L10 FeNi / GGA-PBE (remark: doubtful: it includes the strain energy of another functional's geometry) / ΔH_mix from the Fm-3m end members Fe and Ni -144.5 meV atom⁻¹